1. scandium bismuth oxide Sc4Bi2O in I4/mmm, (1 0 0) surface, film thickness 8.6 Å: DFT (LDA) work function Φ 3.68 eV
2. lanthanum chromium fluoride LaCrF6 in Fm-3m, (0 0 1) surface, film thickness 12.6 Å: DFT (r2SCAN) conduction band minimum below the vacuum level 3.86 eV